First-principles data

formula; space group; theory; E_form [eV atom⁻¹]
NaAgAl2S4; Pc; HSEsol; -1.1